compound & functional & remark & energy of dissociation at 0 K [eV] \\
\hline
gas-phase dissociation ZrF4(NHMe2)⁺ (in loosely held pieces) → ZrF4⁺ + HNMe2 & ωB97M-V//ωB97X-D3(BJ) & not checked against measurements & 6.03 \\